DFT results

When a film, in (111) orientation, of PtNi$_3$ intermetallic (slab thickness of about 8 Å) is calculated with PBE, the lattice constant a is 5.171 Å, the mean distance to the nearest neighbour is 2.542 Å and the height between the outermost atoms is 6.346 Å.

We ran r2SCAN on an O-for-N substitution in orthorhombic Nb$_2$CN (space group Imm2, orthorhombic) (1 out of 8) and found that its lattice constant a is 3.004 Å, its lattice constant b is 5.732 Å, its lattice constant c is 5.198 Å, its mean distance from the doped site to its 6 nearest neighbours is 2.278 Å and its change in volume per atom is 0.058 %.

When a Sb-for-Sn substitution in orthorhombic ordered Sn$_{0.5}$Ge$_{0.5}$O$_2$ (space group Cmmm, orthorhombic) (1 out of 4) is calculated with PBEsol, the lattice constant a is 6.513 Å, the lattice constant b is 6.567 Å, the lattice constant c is 3.077 Å, the mean distance from the doped site to its 6 nearest neighbours is 2.031 Å and the change in volume per atom is 1.755 %.

When orthorhombic titanium niobium silicide (TiNbSi$_4$) (space group Amm2, orthorhombic) is calculated with PBE, the lattice constant a is 3.594 Å, the lattice constant b is 3.552 Å and the lattice constant c is 13.79 Å.